Simulation summary

With Stillinger-Weber (force field), we obtain for rhombohedral Cd4HgTe5 (#160) a C44 of 16.98 GPa, a ν (Hill average) of 0.308, a polycrystalline longitudinal sound velocity of 3.272 km s⁻¹, a transverse acoustic velocity vT in polycrystalline form of 1.724 km s⁻¹ and a Debye temperature from elastic constants of 177.2 K.
With PET-OMat-S (machine-learned potential), we obtain for rhombohedral ZnCN2 (zinc cyanamide) (#166) a C44 of 13.29 GPa and a ν (Hill average) of 0.357.